First-principles data

- K2LiScCl6 in I4/m: r2SCAN meta-GGA (remark: doubtful) electron band mass 3.32 mₑ
- PtS2 (platinum disulfide) in R-3m, rhombohedral, sheet, 1 layer: DFT-LDA electron band mass 0.36 mₑ